Calculations on AlCuIrNi (Pmmm, #47) with HSE06 yield a lowest optical phonon frequency at Γ (imaginary shown as negative) of 88.28 cm⁻¹.